Simulation summary

Compound  System  Theory  Remark  N 1s core ionization energy (relative to the vacuum level of the surface with no adsorbate, calibrated using one experimental peak) [eV]
dehydrated amorphous SiO₂ surface exposing strained silicon atoms and bearing 1.4 free OH groups per square nanometer  N atom (in C6H16HfN2; bonded to 2 C and Hf, and to Si of the surface) of reacted Hf(NEtMe)4 (split into C6H16HfN2 (on O and Si) and 2 × C3H8N (on Si)), coverage = 0.69/nm2  r²SCAN ΔSCF on r²SCAN+rVV10 geometries  its lab check passed, but had no case like this; one small patch, and a learned potential made the glass; the surface is metastable, as it has a lower form; other products may be lower  404.51